DFT results

Within transition-state theory on rev-vdW-DF2//r2SCAN+rVV10, MoCl5 adsorbed on a full inhibitor layer of tris(dimethylamino)(methyl)silane (bound by SiMe(NMe2)3 + H* → SiC5H15N2* + C2H7N; 1.4 per nm²) on non-crystalline SiO2 with 4.1 surface OH groups per square nanometer (surface cell area 1.45 nm²) (remark: not checked against measurements; one patch of a glass that a learned potential made; the adsorbed precursor is ionized, so this holds only at about one per cell; the slab has a lower form; with estimated vibrations) is found to have an Arrhenius parameter Ea of molecular desorption at 400 °C of 0.57 eV, a log10 of the rate constant for non-dissociative desorption in s⁻¹ at 250 °C of 11.1, a log10 of the rate constant for non-dissociative desorption in s⁻¹ at 400 °C of 12.3 and a log10 of the rate constant for non-dissociative desorption in s⁻¹ at 550 °C of 13.1.